Simulation summary

## cubic MgRhScZn [F4̄3m, no. 216]
BLYP results
average DOS within approximately ±0.2 eV of the Fermi level: 0.622 states/eV per atom
Fermi-surface average of vF: 5.712 10⁵ m/s

## Sb6Se6Te2S [Cm]
r²SCAN+D3(BJ) results
ΔHf: -0.25 eV atom⁻¹

## monoclinic Ga₂IrSc [P2₁/m, no. 11]
r²SCAN+SOC results
average DOS within approximately ±0.2 eV of the Fermi level: 0.527 states/eV per atom

## Ti3VTe6 [R-3], neutral V-on-Ti antisite (6-fold site), 30-atom cell
DFT-r2SCAN results
average DOS within approximately ±0.4 eV of the Fermi level: 0.554 states/eV per atom
spin polarisation near the Fermi level: 58.46 %
total magnetic moment per cell: 15.92 μB
largest on-site spin moment: 2.504 μB